DFT results

According to TASK, near-interfacial V_O in an amorphous HfO2/In2O3 bilayer, both layers amorphous (depth in a-In2O3 = 0.6 Å, relative to interface 1) (remark: one site in one model; shallow levels aren't counted; a lower structure may be missing) has a stable charge state at the a-In2O3 VBM of 2 e and a q(EF = E_CBM), a-In2O3 of 0.00 e.